First-principles data

DFT (PBE) gives an O atom occupying a N lattice site (ON) (next to 3 Ga and 1 In) in In$_2$GaAl$_2$N$_5$ (R3m) (1 in 15) a cell parameter a of 3.318 angstrom, a c of 41.23 angstrom, a mean dopant-site bond length (CN = 4) of 2.138 angstrom and a relative variation of the volume per atom of 1.152 %. DFT (PBEsol) predicts that the (110) surface of ScTaO4 (I41md) (9.5 Å film) has a valence band maximum below the vacuum level of 7.75 eV. DFT-LDA gives an ultrathin sheet of HfSTe (P3m1) (1 layer) (remark: doubtful) an E$_{vac}$ − E$_F$ of 5.01 eV. PET-OMat-S (machine-learned potential) gives ZrTi3B8 (P6/mmm) a C44 of 241.1 GPa, a max. Γ phonon freq. (computed cell) of 888.9 cm⁻¹, a Poisson's ratio (Hill) of 0.136, a polycrystalline longitudinal sound velocity of 10.60 km s⁻¹, a shear sound speed (polycrystalline) of 6.881 km s⁻¹ and a Debye temperature from elastic wave velocities of 1079 K. r2SCAN+rVV10 gives LaBiO$_2$I$_2$ (P4mm) a ΔH$_f$ of -2.22 eV/atom. PET-OMAD-S (machine-learned potential) predicts that Zn$_3$CdTeSe$_2$S (Cm) has a shear sound speed (polycrystalline) of 2.082 km s⁻¹ and a Debye temperature from elastic wave velocities of 239.9 K. DFT (PBEsol) predicts that Sr$_2$Ca$_2$SnGe (Pmn2$_1$) has a calculated E$_g$ of 0.32 eV. PBE+D3(BJ)+U gives Sn3CuO4 (P4mm) a near-Fermi-level density of states (DOS, window half-width ≈ 0.4 eV) of 0.194 states/eV per atom. DFT (PBEsol) gives a (010)-oriented surface of YTaO$_4$ (P2/c) (10.7 Å film) (remark: doubtful: it includes the strain energy of another functional's geometry) a surface energy γ of 0.81 J m-2. HSE06 hybrid DFT gives a (100)-oriented surface of MgGeO$_3$ (C2/m) (12.4 Å film) a valence band maximum below the vacuum level of 9.21 eV. PET-OMAD-S (machine-learned potential) gives a (10$\bar{1}$0)-oriented surface of LiSbTe$_2$ (P$\bar{3}$m1) (7.4 Å film) a surface energy γ of 0.22 J m-2. vdW-DF-cx gives TiBr2Cl2 (P2) a mean atomic volume of 27.0 Å³/atom. EAM (force field) gives Fe$_2$PtNi$_9$ (P$\bar{3}$m1) a mean atomic volume of 11.1 Å³/atom. r2SCAN meta-GGA gives Hf$_3$Rh$_3$Si$_2$Ge (P$\bar{6}$) (remark: doubtful: the cell and its end members may not have kept one structure) an energy of mixing ΔE$_{mix}$ (reference states: HfRhGe and HfRhSi, both in space group P$\bar{6}$2m) of -9.012 meV per atom. GFN1-xTB (tight binding) gives a neutral Si-site vacancy (VSi) (next to 1 Ge and 3 Si) in ordered Si$_{0.5}$Ge$_{0.5}$ (P$\bar{6}$m2) (32-atom cell) a calculated widest DOS gap near the Fermi level E$_F$ of 0.341 eV and a calculated HOMO-LUMO energy gap ΔE$_{HL}$ of 0.341 eV. Experiment gives Si0.5Ge0.5 (alloy, amorphous) an optical gap of 1.45 eV (film, hydrogenated a-Si,Ge:H, about 50 at.% Ge, glow discharge, Tauc plot). DFT (PBE) predicts that Nb2W2S5TeSe2 (Pm) (remark: doubtful: it includes the strain energy of another functional's geometry) has an energy of mixing ΔE$_{mix}$ (reference states: Nb$_2$W$_2$S$_5$Se$_3$ and Nb$_2$W$_2$S$_5$Te$_3$, both in space group Pm) of -5.310 meV per atom.